DFT results

With harmonic transition-state theory on RPBE//rev-vdW-DF2, we obtain for the reaction SiH3N(CH3)2* → N(CH3)2* + SiH3* on Si-terminated PtSi(011) (axes b < a < c) precovered with 6.3 Cl per nm² (1.58 nm² cell) (remark: the surface itself rearranges; may be too fast, as any rise to the separated fragments isn't counted; the reactant is unbound in this method, so this means little) a log10(k1/s⁻¹), forward step, T = 200 °C of -14.9, a log10(k1/s⁻¹), forward step, T = 300 °C of -10.5 and a log10(k1/s⁻¹), forward step, T = 400 °C of -7.4.
Calculations on the step in which adsorbed cyclo[C(CH3)(NCH3)N(CH3)SiH] gives up H to the mixed Ni/Si-terminated NiSi(010) surface (axes b < a < c), leaving cyclo[C(CH3)(NCH3)N(CH3)Si]* with harmonic transition-state theory on rev-vdW-DF2 (remark: this method missed its lab check on barriers; only an estimate, as no saddle converged) yield a log10(k1/s⁻¹), forward step, T = 200 °C of 11.1, a log10(k1/s⁻¹), forward step, T = 300 °C of 11.3 and a log10(k1/s⁻¹), forward step, T = 400 °C of 11.5.
With harmonic transition-state theory on r²SCAN+rVV10//rev-vdW-DF2, we obtain for the reaction H2O* + O* → 2 OH* on Al/Co-terminated CoAl(110) precovered with 6.6 AlCl per nm² (in-plane cell area 0.91 nm²) (remark: the same calculation in rev-vdW-DF2 missed its lab check on clean surfaces' barriers; an adsorbed state may be short-lived; the slab's lower magnetic state isn't used) a log10 of the forward rate constant in s⁻¹ at 200 °C, per site at unit coverages of 9.3, a log10 of the forward rate constant in s⁻¹ at 300 °C, per site at unit coverages of 9.8 and a log10 of the forward rate constant in s⁻¹ at 400 °C, per site at unit coverages of 10.1.
Calculations on the reaction Al(N(CH3)2)I* → Al(N(CH3)2)* + I* on Al/Cu-terminated η2-CuAl(001) (axes b < c < a) with harmonic transition-state theory on RPBE//rev-vdW-DF2 yield a log10(k1/s⁻¹), forward step, T = 200 °C of 7.3, a log10(k1/s⁻¹), forward step, T = 300 °C of 8.2, a log10(k1/s⁻¹), forward step, T = 400 °C of 8.8 and a log10 of the reverse reaction rate per site in s⁻¹ at unit coverages and 300 °C of 9.9.